Computed values

With r2SCAN, we obtain for an In atom (with a share of the trapped electrons; neighbours O at 2.13, 2.15, 2.17 and 2.22 Å; nearest metal Ga at 2.74 Å; 5.53 Å from the defect) at interstitial H (charge -1; as a hydroxyl; nearest metals Ga at 2.5 Å, Ga at 2.7 Å, In at 2.7 Å, Zn at 2.7 Å and Ga at 2.8 Å) in InGaZnO4 with an amorphous structure (remark: a learned potential made the glass; it may ionize in a larger cell; metals trap two of the electrons, and in HSE06 such forms are almost never as stable as charge +1; includes a lasting rearrangement of the glass) a gain of s electrons in the atom's sphere (relative to the same atom without the defect) of 0.06.